First-principles data

[HSE06] O vacancy with 2 N in place of 2 O beside it near the interface of amorphous La2O3 on amorphous SiO2, 0.5 angstroms inside the La2O3 (amorphous) from interface 1 (remark: one site in one model; this method missed its lab check): isotropic O-17 hyperfine coupling of the atom with the most spin (charge state +1) = -69.4 MHz
[HSE06] regular O atom (as a self-trapping site) near the interface of amorphous Al2O3 on amorphous InGaZn4O7, 5.6 Å deep in the a-InGaZn4O7 layer measured from interface 1, bonded to 1 In and 2 Zn (remark: one site in one model; this method missed its lab check): isotropic O-17 hyperfine coupling of the atom with the most spin (charge state +1) = -21.9 MHz